DFT results

We ran HSE06 on the (110) surface of ZnCuTi4 [P4/mmm] (6.2 Å thick layer) and found that its DOS near EF (about ±0.2 eV) is 0.751 states/eV per atom.